SnGeSiN4 [Pm, #6], -0.5% uniaxial strain along [100] | PET-OMat-S+D3(BJ) (machine-learned potential) | elastic strain energy 0.099 meV atom⁻¹ | applied uniaxial stress (σ > 0 for tension) -0.529 GPa